First-principles data

r2SCAN predicts that FeOPrS2 (Pbcm, No. 57) (remark: 4f moments left out) has a largest atomic moment of 3.44 μB, a magnetisation of 0.00 T and a lead of parallel spins over the best other order of -213 meV per magnetic atom.